Calculated properties

Cl substituting for one Si atom at a depth of 2.3 Å in Mo/Si-terminated tetragonal MoSi₂(110) by BEEF-vdW on rescaled rev-vdW-DF2 geometries (remark: the same calculation in rev-vdW-DF2 missed its lab check on pure metals) → reaction energy for substituting Cl for Si, consuming HCl(g) and yielding ½ H₂(g) and Si(s) 3.98 eV, E_seg (vs. equivalent site 4.5 Å deep, negative when this site is preferred) -0.26 eV
Si-terminated Mo₃Si(110) with one Mo atom 2.4 Å below the surface replaced by Hf by rev-vdW-DF2 (remark: this method missed its lab check on pure metals) → E_f(Hf_Mo) with respect to solid Hf and Mo 0.05 eV, E_seg (vs. equivalent site 4.1 Å deep, negative when this site is preferred) 0.21 eV
W in place of one Rh atom 1.2 Å below the Rh(110) surface by BEEF-vdW on rescaled rev-vdW-DF2 geometries (remark: the same calculation in rev-vdW-DF2 missed its lab check on pure metals) → E_f(W_Rh) with respect to solid W and Rh -1.18 eV, E_seg (vs. equivalent site 5.2 Å deep, negative when this site is preferred) -0.13 eV
substitutional Ta on one Si site 1.5 Å below the Si-terminated CoSi₂(111) surface by RPBE on rescaled rev-vdW-DF2 geometries (remark: the same calculation in rev-vdW-DF2 missed its lab check on pure metals; the thin clean slab is slightly more stable with its upper planes slid) → E_f(Ta_Si) with respect to solid Ta and Si 0.50 eV, E_seg (vs. equivalent site 6.1 Å deep, negative when this site is preferred) 0.01 eV
Ag in place of one Pt atom 1.0 Å below the Si-terminated PtSi(011) surface, axes b < a < c, Ag relaxes off the site by RPBE on rescaled rev-vdW-DF2 geometries (remark: the same calculation in rev-vdW-DF2 missed its lab check on pure metals) → E_f(Ag_Pt) with respect to solid Ag and Pt 1.74 eV, E_seg (vs. equivalent site 4.0 Å deep, negative when this site is preferred) -0.46 eV
substitutional Pd impurity at a lattice site 2.2 Å beneath the (111) surface of Ir by BEEF-vdW on rescaled rev-vdW-DF2 geometries (remark: the same calculation in rev-vdW-DF2 missed its lab check on pure metals) → E_f(Pd_Ir) with respect to solid Pd and Ir 0.45 eV, E_seg (vs. equivalent site 4.4 Å deep, negative when this site is preferred) -0.03 eV
Br in place of one Co atom 1.9 Å below the ferromagnetic Co(0001) surface by BEEF-vdW on rescaled rev-vdW-DF2 geometries (remark: the same calculation in rev-vdW-DF2 missed its lab check on pure metals) → energy to replace cobalt with bromine, using ferromagnetic solid cobalt and gas-phase HBr minus ½ H₂ as reservoirs 3.60 eV, E_seg (vs. equivalent site 4.0 Å deep, negative when this site is preferred) 0.25 eV
O in place of one Zr atom 1.1 Å below the Si-terminated ZrSi2(021) surface, axes c < a < b, O relaxes off the site by rev-vdW-DF2 (remark: this method missed its lab check on pure metals; metastable, as the impurity lies over 1 eV lower away from the site) → substitution energy of O for Zr (O referenced to gas-phase H₂O minus H₂, Zr to solid Zr) 3.33 eV, E_seg (vs. equivalent site 4.6 Å deep, negative when this site is preferred) -0.80 eV
substitutional Ge at a lattice site 5.2 Å below the ferromagnetic Ni(100) surface by r2SCAN+rVV10 on rescaled rev-vdW-DF2 geometries (remark: the same calculation in rev-vdW-DF2 missed its lab check on pure metals) → E_f(Ge_Ni) vs. solid Ge and FM bulk Ni -0.82 eV
Al-terminated Al₃Ti(110) with one Ti atom 4.0 Å below the surface replaced by Sb, structural relaxation displaces antimony from the site by r2SCAN+rVV10 on rescaled rev-vdW-DF2 geometries (remark: the same calculation in rev-vdW-DF2 missed its lab check on pure metals) → E_form(Sb_Ti) with respect to SbH₃(g) − 3/2 H₂(g) and solid Ti 1.34 eV
single Al_Ru defect on a site 3.9 Å under the stepped (10-15) surface of Ru by rev-vdW-DF2 (remark: this method missed its lab check on pure metals) → E_f(Al_Ru) with respect to solid Al and Ru -0.71 eV
Pd in place of one Al atom 5.8 Å below the Al-terminated RuAl(100) surface by r2SCAN+rVV10 on rescaled rev-vdW-DF2 geometries (remark: the same calculation in rev-vdW-DF2 missed its lab check on pure metals) → E_f(Pd_Al) with respect to solid Pd and Al 2.50 eV